Compound & Theory & Interface energy [J/m²] \\
\hline
Y on AlGaN2(10-10) & r2SCAN meta-GGA & -1.88 \\
Fe₃Si/4H-SiC(0001) contact & r2SCAN meta-GGA & 2.61 \\
TiAl/GaP(110) contact & r2SCAN meta-GGA & -0.28 \\
ErSb on 4H-SiC(0001) & r2SCAN meta-GGA & 1.71 \\